Within ωB97M-V without VV10//ωB97X-D3(BJ), gaseous GaMe(NMe3) (name: methyl(trimethylamine)gallium) (remark: not checked against measurements) is found to have an electronic contribution to the mean static polarizability of 16.0 Å³.

Within ωB97M-V without VV10//ωB97X-D3(BJ), gaseous RhOBr2 (name: dibromooxorhodium) (remark: not checked against measurements) is found to have an electronic contribution to the mean static polarizability of 13.0 Å³.

Within ωB97M-V without VV10//ωB97X-D3(BJ), gaseous Ti(vinyl)(OMe)3 (name: trimethoxo(vinyl)titanium) (remark: not checked against measurements) is found to have an electronic contribution to the mean static polarizability of 17.9 Å³.

gaseous IrH(PF3) (name: hydrido(trifluorophosphine)iridium) was studied in ωB97M-V without VV10//ωB97X-D3(BJ) (remark: not checked against measurements), where its electronic contribution to the mean static polarizability equals 9.69 Å³.

Within ωB97M-V without VV10//ωB97X-D3(BJ), gaseous InF2 (name: indium difluoride) (remark: not checked against measurements) is found to have an electronic contribution to the mean static polarizability of 5.63 Å³.

gaseous CuH (name: copper monohydride) was studied in ωB97M-V without VV10//ωB97X-D3(BJ) (remark: not checked against measurements), where its electronic contribution to the mean static polarizability equals 4.77 Å³.

gaseous SnMeCl2 (name: dichloro(methyl)tin) was studied in ωB97M-V without VV10//ωB97X-D3(BJ) (remark: not checked against measurements), where its electronic contribution to the mean static polarizability equals 12.6 Å³.

Within ωB97M-V without VV10//ωB97X-D3(BJ), gaseous SbH2Et (name: ethyldihydridoantimony) (remark: not checked against measurements) is found to have an electronic contribution to the mean static polarizability of 10.6 Å³.

gaseous CF3SO3H (name: trifluoromethanesulfonic acid) was studied in ωB97M-V without VV10//ωB97X-D3(BJ) (remark: not checked against measurements), where its electronic contribution to the mean static polarizability equals 6.95 Å³.

gaseous BH(OEt) (name: ethoxohydridoboron) was studied in ωB97M-V without VV10//ωB97X-D3(BJ) (remark: not checked against measurements), where its electronic contribution to the mean static polarizability equals 7.47 Å³.

Within ωB97M-V without VV10//ωB97X-D3(BJ), gaseous MoBr3 (name: molybdenum tribromide) (remark: not checked against measurements) is found to have an electronic contribution to the mean static polarizability of 16.1 Å³.

Within ωB97M-V without VV10//ωB97X-D3(BJ), gaseous HOI (name: hypoiodous acid) (remark: not checked against measurements) is found to have an electronic contribution to the mean static polarizability of 5.94 Å³.

gaseous GaMe2(nBu) (name: butyldimethylgallium) was studied in ωB97M-V without VV10//ωB97X-D3(BJ) (remark: not checked against measurements), where its electronic contribution to the mean static polarizability equals 15.5 Å³.

Within ωB97M-V without VV10//ωB97X-D3(BJ), gaseous CoBr(CO)2 (name: bromodicarbonylcobalt) (remark: not checked against measurements) is found to have an electronic contribution to the mean static polarizability of 12.1 Å³.

Within ωB97M-V without VV10//ωB97X-D3(BJ), gaseous In(OMe) (name: methoxoindium) (remark: not checked against measurements) is found to have an electronic contribution to the mean static polarizability of 9.33 Å³.

gaseous MoO2F (name: fluorodioxomolybdenum) was studied in ωB97M-V without VV10//ωB97X-D3(BJ) (remark: not checked against measurements), where its electronic contribution to the mean static polarizability equals 6.35 Å³.

gaseous ReH (name: rhenium monohydride) was studied in ωB97M-V without VV10//ωB97X-D3(BJ) (remark: not checked against measurements), where its electronic contribution to the mean static polarizability equals 9.10 Å³.

Within ωB97M-V without VV10//ωB97X-D3(BJ), gaseous TeH (name: tellurium monohydride) (remark: not checked against measurements) is found to have an electronic contribution to the mean static polarizability of 6.15 Å³.

Within ωB97M-V without VV10//ωB97X-D3(BJ), gaseous Ti(O)H2 (name: dihydridooxotitanium) (remark: not checked against measurements) is found to have an electronic contribution to the mean static polarizability of 6.10 Å³.

gaseous SiH2(NH2) (name: amidodihydridosilicon) was studied in ωB97M-V without VV10//ωB97X-D3(BJ) (remark: not checked against measurements), where its electronic contribution to the mean static polarizability equals 6.58 Å³.

Within ωB97M-V without VV10//ωB97X-D3(BJ), gaseous WH (name: tungsten monohydride) (remark: not checked against measurements) is found to have an electronic contribution to the mean static polarizability of 9.40 Å³.

Within ωB97M-V without VV10//ωB97X-D3(BJ), gaseous RhCp(CO)(py) (name: carbonyl(cyclopentadienyl)(pyridine)rhodium) (remark: not checked against measurements) is found to have an electronic contribution to the mean static polarizability of 25.3 Å³.

gaseous Al(EtCp)Me2 (name: (ethylcyclopentadienyl)dimethylaluminium) was studied in ωB97M-V without VV10//ωB97X-D3(BJ) (remark: not checked against measurements), where its electronic contribution to the mean static polarizability equals 18.9 Å³.

Within ωB97M-V without VV10//ωB97X-D3(BJ), gaseous Al(SiH3)2 (name: bis(silyl)aluminium) (remark: not checked against measurements) is found to have an electronic contribution to the mean static polarizability of 16.5 Å³.

gaseous WCl2(NH2) (name: amidodichlorotungsten) was studied in ωB97M-V without VV10//ωB97X-D3(BJ) (remark: not checked against measurements), where its electronic contribution to the mean static polarizability equals 11.9 Å³.

Within ωB97M-V without VV10//ωB97X-D3(BJ), gaseous AlH3(thf) (name: trihydrido(tetrahydrofuran)aluminium) (remark: not checked against measurements) is found to have an electronic contribution to the mean static polarizability of 12.4 Å³.

gaseous Hf(SH) (name: (sulfanyl)hafnium) was studied in ωB97M-V without VV10//ωB97X-D3(BJ) (remark: not checked against measurements), where its electronic contribution to the mean static polarizability equals 15.9 Å³.

gaseous Ga(O2CH)2 (name: bis(formato)gallium) was studied in ωB97M-V without VV10//ωB97X-D3(BJ) (remark: not checked against measurements), where its electronic contribution to the mean static polarizability equals 9.46 Å³.

Within ωB97M-V without VV10//ωB97X-D3(BJ), gaseous B(vinyl)2 (name: divinylboron) (remark: not checked against measurements) is found to have an electronic contribution to the mean static polarizability of 13.4 Å³.

Within ωB97M-V without VV10//ωB97X-D3(BJ), gaseous IrF3Cl (name: chlorotrifluoroiridium) (remark: not checked against measurements) is found to have an electronic contribution to the mean static polarizability of 8.68 Å³.

Within ωB97M-V without VV10//ωB97X-D3(BJ), gaseous Ni(O)H (name: hydridooxonickel) (remark: not checked against measurements; a ground state's spin is unsure) is found to have an electronic contribution to the mean static polarizability of 4.84 Å³.

gaseous Mo(MeCp)(NO) (name: (methylcyclopentadienyl)(nitrosyl)molybdenum) was studied in ωB97M-V without VV10//ωB97X-D3(BJ) (remark: not checked against measurements; a ground state's spin is unsure), where its electronic contribution to the mean static polarizability equals 18.7 Å³.